Simulation summary

GaGe2Sb (#122), neutral gallium antisite on the antimony site, 32-atom host supercell, chemical potentials taken from the elemental phases
functional: r2SCAN
E_form: 0.3 eV

Nb14WFe (#123), neutral missing niobium atom (site 1 of 5), 32-atom host supercell, chemical potentials taken from the elemental phases
functional: PET-OMat-S (machine-learned potential)
E_form: 2.7 eV

YPd4Zn8 (#12), neutral missing zinc atom (12-fold site), 26-atom host supercell, chemical potentials taken from the elemental phases
functional: SevenNet-0 (machine-learned potential)
E_form: 1.1 eV

Y5SnSi2 (I4/mcm), neutral Sn vacancy, 32-atom cell, from the pure elements
functional: optPBE-vdW
remark: doubtful: it includes the strain energy of another functional's geometry
E_form: 3.8 eV

Sn2GeSi (#186), neutral missing tin atom (next to 1 Ge and 3 Sn), 32-atom host supercell, chemical potentials taken from the elemental phases
functional: HSE06
remark: doubtful: it includes the strain energy of another functional's geometry
E_form: 1.2 eV

NaTlS3 (#8), neutral sodium antisite on the thallium site, 30-atom host supercell, chemical potentials taken from the elemental phases
functional: HSE06
remark: doubtful: it includes the strain energy of another functional's geometry
E_form: -1.3 eV

SnGe4Si7 (#156), neutral missing silicon atom (site 2 of 7), 36-atom host supercell, chemical potentials taken from the elemental phases
functional: PBEsol
remark: doubtful
E_form: 0.7 eV

Sr2Zn4Ga3Ge (#21), neutral missing gallium atom (4-fold site), 30-atom host supercell, chemical potentials taken from the elemental phases
functional: mBEEF
remark: doubtful: it includes the strain energy of another functional's geometry
E_form: 0.7 eV

tricopper silicide (#59), neutral copper antisite on the silicon site, Si-rich limit, 32-atom supercell
functional: HSE06
remark: doubtful: it includes the strain energy of another functional's geometry
E_form: 0.3 eV

Ti3MoAl2 (#164), neutral missing aluminum atom, 54-atom host supercell, chemical potentials taken from the elemental phases
functional: BEEF-vdW
remark: doubtful: it includes the strain energy of another functional's geometry
E_form: 2.6 eV

SrPdAuGa2 (#67), neutral missing palladium atom, 30-atom host supercell, chemical potentials taken from the elemental phases
functional: rev-vdW-DF2
remark: doubtful: it includes the strain energy of another functional's geometry
E_form: 1.2 eV

Sb6SSe3Te5 (#1), neutral missing selenium atom (site 2 of 3), 30-atom host supercell, chemical potentials taken from the elemental phases
functional: SevenNet-l3i5+D3(BJ) (machine-learned potential)
E_form: 1.2 eV

Mn2CrGeS6 (#146), neutral chromium antisite on the manganese site (site 1 of 2), 30-atom host supercell, chemical potentials taken from the elemental phases
functional: SevenNet-0 (machine-learned potential)
E_form: -0.2 eV

Mg14CuAl (#187), neutral aluminum interstitial, 48-atom host supercell, chemical potentials taken from the elemental phases
functional: MS0
remark: doubtful: it includes the strain energy of another functional's geometry
E_form: 0.4 eV

Y2TeS (#194), neutral tellurium interstitial, 32-atom host supercell, chemical potentials taken from the elemental phases
functional: PBEsol
E_form: 3.9 eV

Sn3Ge7Si2 (#8), neutral missing germanium atom (site 2 of 7), 36-atom host supercell, chemical potentials taken from the elemental phases
functional: PBEsol
E_form: 1.4 eV

NaInP (#12), neutral missing phosphorus atom, 36-atom host supercell, chemical potentials taken from the elemental phases
functional: r2SCAN+rVV10
remark: doubtful
E_form: 1.7 eV

CaCu2Zn3 (#191), neutral missing copper atom, 36-atom host supercell, chemical potentials taken from the elemental phases
functional: r2SCAN
E_form: 0.8 eV

Sc3PtC (#74), neutral scandium antisite on the platinum site, 30-atom host supercell, chemical potentials taken from the elemental phases
functional: r2SCAN+SOC
remark: doubtful: it includes the strain energy of another functional's geometry
E_form: 3.7 eV

Ca2MgCu2 (#164), neutral nitrogen at an interstitial site, 30-atom host supercell, chemical potentials taken from the elemental phases
functional: optB88-vdW
remark: doubtful: it includes the strain energy of another functional's geometry
E_form: -2.1 eV

CsRb3Cd2Sn2 (#6), neutral cesium antisite on the rubidium site (site 1 of 3), 32-atom host supercell, chemical potentials taken from the elemental phases
functional: r2SCAN
E_form: 0.0 eV

Sr2AlNbO6 (I4/m), neutral O vacancy (site 1 of 2), 40-atom cell, from the pure elements
functional: SevenNet-l3i5 (machine-learned potential)
remark: doubtful
E_form: 5.5 eV

Sn5Ge5Si6 (#156), neutral tin interstitial, 48-atom host supercell, chemical potentials taken from the elemental phases
functional: SG4
remark: doubtful: it includes the strain energy of another functional's geometry
E_form: 0.7 eV

Tl2PbHfS4 (C2/c), neutral Pb-on-Tl antisite, 32-atom cell, from the pure elements
functional: PBEsol
E_form: 0.9 eV